Q: What does HSE06 on r²SCAN geometries give for an H atom (neighbours Ga at 1.56 Å (which has 3 O); nearest O at 2.40 and 2.61 Å) at interstitial H (charge -1; as H on metal; nearest metals Ga at 1.6 Å, Ga at 2.5 Å, In at 2.7 Å, Ga at 2.9 Å and Ga at 3.4 Å) in amorphous In-Ga-Zn-O (In:Ga:Zn = 1:4:1) (remark: such values missed their lab check, which had only other elements; a learned potential made the glass; usually not the lowest form at this charge)?
A: The quadrupole coupling C_Q of ²H is 0.081 MHz and the field-gradient asymmetry η is 0.07.

Task: estimate the transition-state theory on rev-vdW-DF2//r²SCAN+rVV10 result for the reaction [C2H3O2]* + Mo(NtBu)2(NMe2)2 → NMe2* + [C2H3O2]Mo(NtBu)2(NMe2) (Mo(NtBu)2(NMe2)2 = bis(tert-butylimido)bis(dimethylamido)molybdenum) at a full inhibitor layer of acetic acid (bound by AcOH + NH2* → C2H3O2* + NH3; 4.3 per nm²) on amorphous Si3N4, surface groups: 4.3 NH2/nm² + 4.3 NH/nm² (1.16 nm² cell, gas at 10 Pa) (remark: not checked against measurements; an unconfirmed saddle; crowded by its periodic images; its edge-sharing tetrahedra may be unusually reactive; one patch of a glass that a learned potential made; other bonds change too; the slab has a lower form; with estimated vibrations).
Answer: log10 of the rate constant of the reaction from the adsorbed state in s⁻¹ (250 °C) -12.0

Task: estimate the RPBE//rev-vdW-DF2 result for Si(CH3)(OH)* dissociation into CH3* and SiOH* on Ru(0001) (remark: not checked against measurements).
Answer: reaction energy (each species adsorbed separately) -0.11 eV

Q: What does HSE06 give for N on O's site in amorphous In-Zn oxide (In:Zn = 1:5) (at an O site originally bonded to Zn at 1.96 Å, Zn at 1.98 Å, Zn at 2.00 Å, In at 2.23 Å, Fermi level at the conduction band minimum, against ½N2 and ½O2) (remark: a learned potential made the glass; not checked against measurements, and a related check on crystals missed; a single hole may be bound too weakly; one site in one model)?
A: The formation energy (charge 0) is 4.64 eV.

Q: What does B2GP-PLYP-D3(BJ)//ωB97X-D3(BJ) give for the gas-phase dissociative electron attachment e⁻ + CuCl(vtms) → CuCl⁻ + SiMe3(vinyl) (vtms: vinyltrimethylsilane) (remark: not checked against measurements)?
A: The thermochemical threshold energy at 0 K is 0.63 eV.

Q: What does harmonic transition-state theory on rev-vdW-DF2 give for the surface reaction CHCHCHCHCHCC_ads → CCHCHCHCHCC_ads + H_ads on single-crystal Mo(110) (remark: this method missed its lab check on barriers)?
A: The log10 of the forward rate constant in s⁻¹ (200 °C) is 8.1, the log10 of the forward rate constant in s⁻¹ (300 °C) is 8.9, the log10 of the forward rate constant in s⁻¹ (400 °C) is 9.5 and the log10 of the backward rate constant in s⁻¹ (300 °C, per site at unit coverages) is 5.6.

Q: What does ωB97M(2)//PBE0-D3(BJ) give for the gas-phase reaction Hf(NMe2)4 → Hf(NMe2)3 + NMe2 (remark: not checked against measurements)?
A: The bond dissociation enthalpy at 298 K is 398.0 kJ/mol.

Q: What does r²SCAN-D4/SMD//B3LYP-D4 with no outer waters give for the aqueous equilibrium [YF4(H2O)3]⁻ + F⁻ ⇌ [YF5(H2O)]²⁻ + 2 H2O (remark: the same calculation in ωB97M-V/SMD missed its lab check; the method's mean absolute error on like measurements is 8.8 log units)?
A: The log10 of the binding constant at 25 °C is 12.6.

Task: estimate the RPBE-D3//r²SCAN+rVV10 result for tBuNH2 adsorbed on hydroxylated monoclinic ZrO2(-111), with 4.5 bridging OH per nm² (coverage 0.75 per nm², intact) (remark: not checked against measurements).
Answer: adsorption energy (negative if bound) -1.34 eV

Q: What does RPBE//r²SCAN+rVV10 give for the reaction Hf(dmae)* + F* + Hdmae(g) → Hf(dmae)2* + HF(g) (dmae = 2-dimethylaminoethoxide) at a top Hf atom (originally bonded to already come out onto the surface, 6.3 Å from its site, and has 6 F) on fluorinated (-111)-oriented slab of monoclinic HfO2 with 18.3 × 10¹⁴ fluorine atoms per cm² (in a rebuilt form of the surface, 1.31 nm² cell) (remark: not checked against measurements; includes a rearrangement of the surface; the last uptake includes an O atom's return to its site; the surface has many rebuilt forms, and lower ones may exist; the surface is metastable, as it has a lower form)?
A: The reaction energy of the ligand's uptake is -0.15 eV.

Task: estimate the ωB97M-V//PBE0-D3(BJ) result for the gas-phase reaction SiCl4(OH2) → SiCl4 + H2O (remark: not checked against measurements; a ligand is only loosely held).
Answer: bond dissociation enthalpy at 298 K 3.7 kJ/mol, Gibbs energy of reaction at 298 K and 1 bar -19 kJ/mol, Gibbs energy of reaction at 500 K and 1 bar -38 kJ/mol and Gibbs energy of reaction at 700 K and 1 bar -58 kJ/mol

Task: estimate the ωB97M-V//ωB97X-D3(BJ) result for the gas-phase dissociation Mo(NtBu)2(NH2)2⁻ → Mo(NtBu)2(NH2)⁻ + NH2 (remark: not checked against measurements).
Answer: dissociation energy at 0 K 2.78 eV

Q: What does ωB97M-V//r²SCAN+rVV10 give for H2O adsorbed on a full inhibitor layer of benzotriazole (bound by benzotriazole + OH* → C6H4N3* + H2O; 2.1 per nm²) on amorphous SiO2 with 4.1 OH per nm² (1.45 nm² cell) (remark: r2SCAN+rVV10 missed its lab check on layers' densities and losses; one patch of a glass that a learned potential made; the slab has a lower form)?
A: The molecular adsorption energy (negative if bound) is -0.68 eV.

Q: What does rev-vdW-DF2 give for conversion of the ring species cyclo[C(CHCH)CHCHCHCH]* to cyclo[C(CHC)CHCHCHCH]* with release of H* onto Ni(111) (remark: this method missed its lab check)?
A: The activation barrier from the adsorbed reactant is 0.58 eV.

Task: estimate the LAK on r²SCAN geometries result for an O atom (neighbours In at 2.09 Å (which has 5 O), Ga at 2.11 Å (5 O), In at 2.28 Å (5 O), In at 2.31 Å (6 O); 2.58 Å from the defect) at an O vacancy (charge +1; the missing O was bonded to 3 In and 1 Ga; nearest metals In at 1.9 Å, In at 2.0 Å, Ga at 2.4 Å, In at 2.8 Å and Zn at 3.3 Å) in amorphous In-Ga-Zn oxide (In:Ga:Zn = 2:1:1) (remark: not checked against measurements; a learned potential made the glass; it may ionize in a larger cell; this form is never the stable one in HSE06).
Answer: isotropic ¹⁷O hyperfine coupling -70.8 MHz, principal ¹⁷O hyperfine value (smallest in size) -61.8 MHz, principal ¹⁷O hyperfine value (middle in size) -62.3 MHz and principal ¹⁷O hyperfine value (largest in size) -88.3 MHz

Q: What does r²SCAN+rVV10 give for a single Li atom on free-standing graphene with a one-ring six-atom hole (where it lands) (remark: this method missed its lab check)?
A: The distance from the sheet's mid-plane is 0.00 Å.

Task: estimate the r²SCAN + harmonic transition-state theory result for a Si dangling bond (backed by two Si and one O) near the interface of SiO2 on Si(001) (1.2 Å into the Si from interface 1, total charge 0, reaction: Si• + NH3 → Si-NH2 + H) (remark: one path at one site in one model; the released atom ends up bonded, not free; an end point may not be fully relaxed; more than one step, with one saddle converged; only H's modes are counted, with one too many at the saddle; no tunnelling; not checked against measurements).
Answer: kinetic isotope effect on the forward rate, hydrogen over deuterium (at 125 °C) 1.0 and kinetic isotope effect on the forward rate, hydrogen over deuterium (at 400 °C) 1.0

Task: estimate the ωB97M-V//ωB97X-D3(BJ) result for the gas-phase ion-pair formation e⁻ + ZnEt(SiMe3) → ZnEt⁻ + SiMe3⁺ + e⁻ (remark: not checked against measurements).
Answer: thermochemical threshold energy at 0 K 8.17 eV

Task: estimate the ωB97M-V//PBE0-D3(BJ) result for the gas-phase reaction B(hmds)3 → B(hmds)2 + hmds (hmds: bis(trimethylsilyl)amido) (remark: not checked against measurements).
Answer: bond dissociation enthalpy at 298 K 466.9 kJ/mol, Gibbs energy of reaction at 298 K and 1 bar 370 kJ/mol, Gibbs energy of reaction at 500 K and 1 bar 309 kJ/mol and Gibbs energy of reaction at 700 K and 1 bar 249 kJ/mol

Task: estimate the DD-PBE0 result for F on O's site in amorphous In-Ga oxide (In:Ga = 1:5) (at an O site originally bonded to Ga at 1.83 Å, Ga at 1.95 Å, Ga at 1.95 Å, Fermi level at the conduction band minimum, against ½F2 and ½O2) (remark: a learned potential made the glass; not checked against measurements; one site in one model).
Answer: formation energy (charge +1) -0.07 eV and formation energy (charge -1) 0.30 eV

Task: estimate the transition-state theory on rev-vdW-DF2//r²SCAN+rVV10 (no better than guessing on published processes) result for the initial uptake of tetrakis(tert-butoxo)hafnium after the inhibitor aniline (100 Pa; a layer with a one-molecule gap in each cell wherever it stays) on pristine Cu(111) compared with an amorphous Si3N4 surface carrying 4.3 NH2 and 4.3 NH groups per nm² (precursor at 10 Pa) (remark: this method missed its lab check on sticking probabilities; first steps on ideal surfaces, not a film's selectivity; one patch of a glass that a learned potential made; the slab has a lower form; this approach missed its lab check on selectivity; uptake on Cu(111) is rough).
Answer: log10 of the uptake rate on Cu(111) over that on Si3N4 (150 °C) -2.0

Q: What does optB88-vdW//r²SCAN+rVV10 give for the reaction SiMe2(NMe2)2 → SiMe2(NMe2)* + NMe2* (SiMe2(NMe2)2 = bis(dimethylamino)dimethylsilane) on disordered RuO2 layer on Ru(0001), with 3.8 OH per nm² (a model of ruthenium's native oxide) (1.57 nm² cell) (remark: r2SCAN+rVV10 missed its lab check on barriers; includes a change of the surface's moments; includes a rearrangement of the surface; its electronic state is in doubt; one patch of a glass that a learned potential made)?
A: The activation barrier (from the adsorbed state) is 1.18 eV.

Q: What does harmonic transition-state theory on optB88-vdW//rev-vdW-DF2 give for the surface reaction CH3N_ads → CH2N_ads + H_ads on single-crystal W(110) (remark: the same calculation in rev-vdW-DF2 missed its lab check on barriers)?
A: The log10 of the forward rate constant in s⁻¹ (200 °C) is 7.2, the log10 of the forward rate constant in s⁻¹ (300 °C) is 8.1, the log10 of the forward rate constant in s⁻¹ (400 °C) is 8.7 and the log10 of the backward rate constant in s⁻¹ (300 °C, per site at unit coverages) is 6.6.

Q: What does HSE06+rVV10 on r²SCAN+rVV10 geometries give for a single Nb adatom on free-standing monolayer h-BN with a six-atom ring vacancy (remark: the same calculation in r2SCAN+rVV10 missed its lab check)?
A: The binding energy (at its deepest site, against the free atom, positive if bound) is 7.19 eV and the energy relative to an adatom on the pristine sheet (at its deepest site) is -6.27 eV.

Task: estimate the HSE06 result for defect complex V_O + 2 H near the heterointerface of an amorphous Al2O3 film on amorphous InGaZnO4 (1.2 Å into the amorphous Al2O3 from interface 1) (remark: one site in one model; shallow levels aren't counted; the passivant doesn't stay bonded at the defect; includes a wider rearrangement of the stack; its depth differs with its charge).
Answer: stable charge with the Fermi level at the VBM of amorphous InGaZnO4 4 e and stable charge with the Fermi level at the CBM of amorphous InGaZnO4 2 e

Task: estimate the r²SCAN result for the ISF lying in the (111) plane of Ag (No. 225) (in a short supercell) (remark: this method missed its lab check on alloys).
Answer: fault energy 15.8 mJ/m²

Q: What does PBE0-D3(BJ)//ωB97X-D3(BJ) give for the gas-phase electron-impact dissociative ionization CH2FCH2F + e⁻ → CH2FCH2⁺ (rearranged) + F + 2e⁻ (parent molecule: 1,2-difluoroethane)?
A: The thermochemical threshold energy at 0 K is 12.37 eV.

Q: What does ωB97X-D3(BJ) give for gaseous ZrCl(OH)2 (name: chlorodihydroxozirconium)?
A: The Zr-Cl distance is 2.375 Å, the Zr-O distance (center to ligand) is 1.919 Å, the Cl-Zr-O angle is 120 degrees and the O-Zr-O angle is 120 degrees.

Q: What does r²SCAN give for Nb on Co's site in B20 CoSi (P213) (remark: not checked against measurements)?
A: The lowest principal value of the elastic dipole (positive if it expands the crystal) is 20.6 eV, the middle principal value of the elastic dipole (positive if it expands the crystal) is 20.6 eV and the highest principal value of the elastic dipole (positive if it expands the crystal) is 26.6 eV.

Task: estimate the RPBE//rev-vdW-DF2 result for an overlayer of O atoms on β-Mo2N(001) (mixed Mo/N termination) (1.08 nm² cell) (remark: not checked against measurements).
Answer: mean formation energy per adsorbate (14.8 per nm², against O2(g)) -2.28 eV and mean formation energy per adsorbate (16.7 per nm², against O2(g)) -2.23 eV

Q: What does r²SCAN on HSE06 geometries give for an interstitial F atom (F_i) in Ga1 In1 O4 Zn1 (No. 10) (Ga and Zn ordered in rows, charge +2, spin 3/2, about Cs symmetry, nucleus: O with 1 Ga at 1.90 Å and 2 Zn at 2.03 Å, with the most spin) (remark: in a test radical the isotropic part was over 25% off the all-electron value)?
A: The isotropic ¹⁷O hyperfine coupling a is -26.2 MHz and the axial ¹⁷O hyperfine coupling b (A∥ = a + 2b) is -28.7 MHz.

Task: estimate the r²SCAN result for an extra Al atom in amorphous W64B20N16 (relaxed from the largest voids, mean over sites) (remark: a learned potential made the glass).
Answer: Bader charge of Al (at the easiest hop's saddle) 2.09 e, Bader volume of Al (at the easiest hop's saddle) 5.2 Å³, magnetic moment of Al (at the easiest hop's saddle) 0.0 μB and distance from Al to its nearest atom (at the easiest hop's saddle) 1.99 Å